First-principles data

rhombohedral SrHf(BO3)2 [R-3] by r²SCAN => magnetization M 0.00 Bohr magnetons per atom